Calculated properties

formula  case  theory  remark  E_seg relative to a substitutional site in bulk CuAl2 (negative if bound) [eV]
Ag substituting for Al at the Σ5 (310)[001] symmetric tilt grain boundary in θ-CuAl2  Al-site substitution at the site of greatest compression, GB area per solute 0.91 nm²  r2SCAN  not checked against measurements  0.04